Computed values

compound  symmetry  method  lowest Γ-point phonon frequency excluding acoustic modes (imaginary reported as negative) [cm⁻¹]
Al3S4  Fd-3m  vdW-DF-C09  126.2